Simulation summary

With PBEsol, we obtain for SrMg2InAl (I4mm) a second-order elastic constant C33 of 64.18 GPa, a second-order elastic constant C44 of 29.66 GPa, a direction-averaged ω_p of 4.804 eV, an intraband plasma frequency ω_p (E ∥ ab) of 4.800 eV, a bare c-axis plasma frequency ω_p,c of 4.814 eV and a ρ_0λ averaged over transport directions of 14.55 10⁻¹⁶ Ω m².